Computed values

compound; symmetry; case; functional; remark; result
cupric tungstate (001) surface; P2_1/c; 5.3 Å thin film; GGA-PBEsol; not the ground state; net magnetization 0.17 μB/atom
Cd2BeSeTe2 (010) surface; Imm2; 8.5 Å thin film; r2SCAN meta-GGA; -; calculated direct gap Eg,dir 1.657 eV
Ta2Se; P4/nmm; germanium incorporated on the tantalum sublattice (Ge_Ta) (13-fold site), x_Ge = 6.25%; r2SCAN+D3(BJ); -; D(E) averaged from about 0.4 eV below to about 0.4 eV above EF 0.459 states/eV per atom
Mo2Co3Si4; Imm2; -; GGA-PBEsol; -; formation energy per atom -0.41 eV atom⁻¹
Al2SrBa2As4; C2/m; -; r2SCAN meta-GGA; -; formation energy per atom -1.16 eV atom⁻¹
NbRhO4 (001) surface; P2/c; 7.7 Å thin film; r2SCAN meta-GGA; -; VBM depth below vacuum 5.98 eV
Ta3B4; Immm; vanadium incorporated on the tantalum sublattice (12-fold site), on 1 of 15 sublattice sites; TM; doubtful: it includes the strain energy of another functional's geometry; substitution energy E_sub 0.28 eV
NiPd3Si4; Pm; neutral nickel vacancy (V_Ni), 32 atoms per supercell; rev-vdW-DF2; -; D(E) averaged from about 0.4 eV below to about 0.4 eV above EF 0.289 states/eV per atom
Ag2Au5In3Ni2; Imm2; -; PET-OMat-S (machine-learned potential); doubtful: the cell and its end members may not have kept one structure; energy of mixing ΔE_mix (reference states: NiAu4Ag and NiIn4Ag, both in space group P4/mmm) -93.57 meV/atom
Cu5Rh4; I4/mmm; -; r2SCAN+rVV10; doubtful: it includes the strain energy of another functional's geometry; formation energy per atom 0.07 eV atom⁻¹
Zn8Ta (100) surface; I4/mmm; 16.3 Å thin film; r2SCAN+SOC; doubtful: it includes the strain energy of another functional's geometry; surface energy per unit area 0.88 J m-2
AlTaB; Cmcm; -; GGA-PBEsol; -; volume 12.4 A^3/atom
In3NSb2; I-4m2; -; GGA-PBEsol; -; volume 26.9 A^3/atom
α-molybdenum diboride; -; -; HSE12s; -; D(E) averaged from about 0.4 eV below to about 0.4 eV above EF 0.422 states/eV per atom
Ir5Zn3Cr; Imm2; -; PBEsol+DMFT; -; "largest long-lived d-shell local moment in the paramagnetic state 1.338 μB; max. instantaneous d moment 2.456 μB; mass enhancement m*/m 1.644"
L10 AuCu; P4/mmm; V substituting for Au, 1 in 16; GGA-PBEsol; -; "D(E) averaged from about 0.4 eV below to about 0.4 eV above EF 0.371 states/eV per atom; degree of spin polarisation around EF 10.38 %; net spin magnetic moment per cell 2.797 μB; largest local magnetic moment (spin contribution) 2.017 μB"
Cd2HgZn2Se5; R3m; -; SG4; doubtful: it includes the strain energy of another functional's geometry; formation energy per atom -0.47 eV atom⁻¹
Ni3InAl2; P4/mmm; -; GGA-PBEsol; -; calculated band-gap energy 0.00 eV
MoWTa; -; (100)-cut slab, approx. thickness 13 Å, Nb instead of the outermost Mo; r2SCAN meta-GGA; -; D(E) averaged from about 0.2 eV below to about 0.2 eV above EF 0.676 states/eV per atom
FeMn; P-3m1; -; WC; -; D(E) averaged from about 0.4 eV below to about 0.4 eV above EF 1.130 states/eV per atom
Zr5Se7O; R3m; -; GGA-PBEsol; -; formation energy per atom -1.62 eV atom⁻¹
Al3Rh2Hf3; P-62m; neutral interstitial hydrogen (H_i), 24-atom supercell, elemental reference states; r2SCAN meta-GGA; -; ΔEf -0.02 eV
AgLaSrSTe2 (010) surface; Cmcm; 14.4 Å thin film; HSE06 hybrid DFT; -; "mean distance to the closest neighbouring atom 2.805 Å; slab thickness between the outermost nuclei 12.65 Å; shortest nearest-neighbor distance 2.683 Å"
Co4Fe5WVTi; P1; -; PET-OMat-S (machine-learned potential); -; formation energy per atom -0.09 eV atom⁻¹
Pb2CdTe3; P-3m1; (11-20) surface, 11.1 Å film; r2SCAN meta-GGA; -; electron affinity χ 3.95 eV
Al4Cu2CoPt; I4/mmm; -; r2SCAN meta-GGA; -; volume 12.9 A^3/atom
GaTi6Si; P-6m2; neutral gallium on the titanium site (Ga_Ti) (site 1 of 2), 24 atoms per supercell; r2SCAN meta-GGA; -; D(E) averaged from about 0.4 eV below to about 0.4 eV above EF 0.871 states/eV per atom
Cu2Ag3; P4mm; -; DFT-LDA; -; D(E) averaged from about 0.4 eV below to about 0.4 eV above EF 0.278 states/eV per atom
Cd3Zn3TeS3Se2; Cm; neutral Se interstitial, 36-atom cell; M06-SX; -; "calculated maximum gap around the Fermi energy 1.731 eV; calculated energy gap between occupied and unoccupied states 1.731 eV"
Pd2PtAl; C2/m; -; r2SCAN+SOC; -; volume 14.6 A^3/atom
CdGeAs2; Fdd2; -; GGA-PBEsol; -; volume 25.0 A^3/atom
Sn3TaTeS5Se2; Pm; -; r2SCAN+rVV10; -; formation energy per atom -0.58 eV atom⁻¹